Computed values

HSE06-D3(BJ)//r2SCAN+rVV10 gives the etch step (*O)3SiBr + HF(g) + H2O(g) → (*O)2SiBrF + *OH + H2O(g) (HF breaking the Si-O back bond, with H2O as the proton's relay) on SiO₂(101) surface in the α-cristobalite phase with a silanol number of 4.9 OH/nm² (single silanols) (1.63 nm² cell) (remark: not checked against measurements; a better way to the gas may need less) an energy required to desorb the volatile reaction product of 0.69 eV.

HSE06-D3(BJ)//r2SCAN+rVV10 with a ωB97M-V cluster correction predicts that the etch step (*Si)SiI3 + I(g) → *Si• + SiI4(g) (I• breaking the last Si-Si back bond; once the site has reacted with 2 HI) on Si(100) 2×1 with both atoms of every dimer bearing one H (1.18 nm² cell) (remark: not checked against measurements; its electronic state is in doubt; other bonds change too) has a desorption energy of the gaseous reaction product of 0.69 eV.